crystal; space group; system; functional; remark; result
La2Ir5B4; Fmmm; neutral Ir vacancy (site 1 of 3), 33-atom supercell; HSE; -; electronic density of states near the Fermi level (within about 0.4 eV) 0.194 states/eV per atom
LaPt4CuGa2; R-3m; Ga-site Si, 1/8 substitution; GGA-PBEsol; -; electronic density of states near the Fermi level (within about 0.4 eV) 0.399 states/eV per atom
Sn5Ge11; P1; -; LDA; -; electronic density of states near the Fermi level (within about 0.4 eV) 0.115 states/eV per atom
CrRhPtPd; P4mm; Ti substituting for Cr, 1 in 8; r²SCAN; -; "electronic density of states near the Fermi level (within about 0.4 eV) 0.803 states/eV per atom; spin polarization ratio near the Fermi energy 2.75 %; net magnetic moment of the simulation cell (spin only) 2.604 Bohr magnetons; highest spin moment of any atom 2.797 Bohr magnetons"
Ti2Cl3Br3; P-62m; neutral Cl interstitial, 24-atom supercell; rev-vdW-DF2; -; electronic density of states near the Fermi level (within about 0.4 eV) 0.567 states/eV per atom
Zr2Ru12Si7; P-6; Na substituting for Zr (18-fold site), 1 in 4; vdW-DF3-opt2; -; electronic density of states near the Fermi level (within about 0.4 eV) 0.848 states/eV per atom
Ta15GeCo8; Imm2; -; r²SCAN+SOC; doubtful: the average over energy may be far from the value at the Fermi level itself, and can even change the other way; electronic density of states near the Fermi level (within about 0.4 eV) 0.857 states/eV per atom
Pd7ZnAs2Te2; I4/mmm; -; r²SCAN+rVV10+SOC; -; electronic density of states near the Fermi level (within about 0.4 eV) 0.393 states/eV per atom
CuTi2Bi3; P-4m2; neutral Cu on the Bi site (8-fold site), 24-atom supercell; r²SCAN+rVV10; -; electronic density of states near the Fermi level (within about 0.4 eV) 0.775 states/eV per atom
A15 Mo3Al; -; Mo-site Re, 1/24 substitution; r²SCAN; -; electronic density of states near the Fermi level (within about 0.4 eV) 0.441 states/eV per atom
TaS2; R-3m; Ru substituting for Ta, 1 in 8; HSE; -; electronic density of states near the Fermi level (within about 0.4 eV) 0.310 states/eV per atom
γ-Nb4N3; I4/mmm; Nb-site Co (4-fold site), 5% Co substitution; r²SCAN; -; "electronic density of states near the Fermi level (within about 0.4 eV) 0.385 states/eV per atom; spin polarization ratio near the Fermi energy -3.88 %; net magnetic moment of the simulation cell (spin only) 1.657 Bohr magnetons; highest spin moment of any atom 1.700 Bohr magnetons"